Simulation summary

Crystal	Case	Method	Remark	E_ads − E_ads(clean surface), positive if weaker [eV]
CH3OH adsorbed on Mo(110) precovered with 1.1 PhMe per nm²	1.75 nm² cell	r2SCAN+rVV10//rev-vdW-DF2	the same calculation in rev-vdW-DF2 missed its lab check on clean surfaces; the clean surface's cell may differ in width	0.11
CH3CH2I on ruthenium(0001) with a Me-amd precoverage of 3.1 per nm²	1.59 nm² cell, Me-amd: N,N'-dimethylacetamidinate	optB88-vdW//rev-vdW-DF2	the same calculation in rev-vdW-DF2 missed its lab check on clean surfaces; the clean surface's cell may differ in width	0.77
B atom adsorbed on Rh(211) at a B precoverage of 11.2 nm⁻²	1.78 nm² cell	r2SCAN+rVV10//rev-vdW-DF2	the same calculation in rev-vdW-DF2 missed its lab check on clean surfaces; the slab's lower magnetic state isn't used; the clean surface's cell may differ in width	1.00
RhCl3 adsorbed on Al/Rh-terminated RhAl(110) precovered with 4.9 C2H5 per nm²	1.01 nm² cell	RPBE//rev-vdW-DF2	the same calculation in rev-vdW-DF2 missed its lab check on clean surfaces; an adsorbed state may be short-lived; it may split as it lands	2.02
Si3H8 adsorbate on the Si termination of TaSi2(10-12) with an existing CH3O adlayer (7.9 CH3O nm⁻²)	1.53 nm² cell	RPBE//rev-vdW-DF2	the same calculation in rev-vdW-DF2 missed its lab check on clean surfaces; the surface itself rearranges; the layer rearranges into a lower form than its reference; an adsorbed state may be short-lived; it may split as it lands; the layer has a lower arrangement that the search missed; the search may have missed a lower arrangement of the layer; may include a further rebuilding of the surface; the clean surface was searched harder than the layer; it binds differently on the clean surface	0.33
SiH3SiH2SiH2 adsorbed on the CH2CHCH2-precovered (3.4 nm⁻²), Co/Si-terminated CoSi(100) surface	1.17 nm² cell	RPBE//rev-vdW-DF2	the same calculation in rev-vdW-DF2 missed its lab check on clean surfaces; the layer rearranges into a higher form than its reference, and a lower one may exist; an adsorbate has partly split; an adsorbed state may be short-lived	2.71
atomic I adsorbed on Ni/Si-terminated NiSi(111) precovered with 1.3 iPr-amd per nm²	1.54 nm² cell, iPr-amd: N,N'-diisopropylacetamidinate	rev-vdW-DF2	this method missed its lab check on clean surfaces; the layer rearranges into a higher form than its reference, and a lower one may exist; the clean surface's cell may differ in width	0.20